Simulation summary

RPBE gives diffusion of Fe through the fcc Al lattice (remark: the same calculation in r2SCAN missed its lab check) an energy of the substitutional Fe above the most stable state of Fe there of 0.00 eV, an energy of the pair of substitutional Fe and a vacancy on Al sites above the most stable state of Fe there of 0.63 eV and an energy of the Fe interstitial or interstitialcy above the most stable state of Fe there of 1.12 eV.